DFT results

1. ZrTiZnGa [No. 119], -1.2% biaxial strain in the (001) plane: PBEsol volume 16.3 Å³/atom
2. L10 PdAu [P4/mmm]: MACE-MPA-0 (machine-learned potential) volume 16.8 Å³/atom